## MnPt2Cu6 in C2/m, (100) surface, 10.5 Å film
DFT (r2SCAN) results
remark: not the ground state
mean distance to the nearest neighbour: 2.541 Å
distance between the film's outermost nuclei: 9.777 Å
shortest distance between two atoms: 2.515 Å

## Zn2Sn2GeO8 in #12, (100)-oriented surface, 10.4-Å-thick slab
DFT (PBEsol) results
mean distance to the nearest neighbour: 1.939 Å
distance between the film's outermost nuclei: 8.716 Å
shortest distance between two atoms: 1.873 Å

## potassium arsenide (KAs2) in #12, (110)-oriented surface, 13.7-Å-thick slab
hybrid DFT (HSE06) results
mean distance to the nearest neighbour: 2.717 Å
distance between the film's outermost nuclei: 13.49 Å
shortest distance between two atoms: 2.254 Å

## AlBN2 in P-4m2, (100) surface, 7.0 Å film
hybrid DFT (HSE06) results
mean distance to the nearest neighbour: 1.647 Å
distance between the film's outermost nuclei: 5.920 Å
shortest distance between two atoms: 1.489 Å

## scandium bismuth selenide (Sc2BiSe) in #160, (11-20)-oriented surface, 7.8-Å-thick slab
DFT (r2SCAN) results
mean distance to the nearest neighbour: 2.702 Å
distance between the film's outermost nuclei: 6.762 Å
shortest distance between two atoms: 2.584 Å

## Pt4Cu in I4/m, (110) surface, 8.6 Å film
DFT (r2SCAN) results
mean distance to the nearest neighbour: 2.619 Å
distance between the film's outermost nuclei: 7.362 Å
shortest distance between two atoms: 2.583 Å

## zinc tungsten nitride (ZnWN2) in #194, (11-20)-oriented surface, 4.3-Å-thick slab
hybrid DFT (HSE06) results
mean distance to the nearest neighbour: 1.878 Å
distance between the film's outermost nuclei: 3.283 Å
shortest distance between two atoms: 1.841 Å

## tantalum telluride (TaTe3) in #11, free-standing 2D crystal, layer count 2
r²SCAN+D3(BJ) results
mean distance to the nearest neighbour: 2.853 Å
height between the outermost atoms: 16.46 Å
mean spacing of the layers: 8.923 Å

## Ti3MoC4 in I4/mmm, (100) surface, 8.6 Å film
DFT (r2SCAN) results
mean distance to the nearest neighbour: 2.091 Å
distance between the film's outermost nuclei: 6.553 Å
shortest distance between two atoms: 1.946 Å

## palladium nickel phosphide (PdNi2P) in #63, (001)-oriented surface, 9.7-Å-thick slab
DFT (r2SCAN) results
mean distance to the nearest neighbour: 2.245 Å
distance between the film's outermost nuclei: 8.667 Å
shortest distance between two atoms: 2.146 Å

## CaIrSn3 in I4mm, (100) surface, 4.7 Å film
DFT (r2SCAN) results
mean distance to the nearest neighbour: 2.718 Å
distance between the film's outermost nuclei: 4.041 Å
shortest distance between two atoms: 2.578 Å

## magnesium cadmium oxide (MgCd2O3) in #36, (100)-oriented surface, 5.3-Å-thick slab
hybrid DFT (HSE06) results
mean distance to the nearest neighbour: 2.016 Å
distance between the film's outermost nuclei: 3.227 Å
shortest distance between two atoms: 1.971 Å

## intermetallic PdNi5 in #164, (10-10)-oriented surface, 8.8-Å-thick slab
DFT (r2SCAN) results
mean distance to the nearest neighbour: 2.423 Å
distance between the film's outermost nuclei: 7.641 Å
shortest distance between two atoms: 2.382 Å

## intermetallic Co2Ni, (001)-oriented film, ~10 Å slab cut parallel to {100} of the cubic parent structure, with Rh occupying the outermost Co sites
DFT (PBEsol) results
mean distance to the nearest neighbour: 2.432 Å
height between the outermost atoms: 8.895 Å
distance from a replaced site to the nearest atom of the rest of the film: 2.462 Å

## Pd5Sn in C2/m, (100) surface, 12.4 Å film
DFT (r2SCAN) results
mean distance to the nearest neighbour: 2.732 Å
distance between the film's outermost nuclei: 10.90 Å
shortest distance between two atoms: 2.697 Å

## Sr2CoWO6 in I4/m, (100) surface, 8.3 Å film
DFT (r2SCAN) results
remark: not the ground state
mean distance to the nearest neighbour: 1.977 Å
distance between the film's outermost nuclei: 7.938 Å
shortest distance between two atoms: 1.780 Å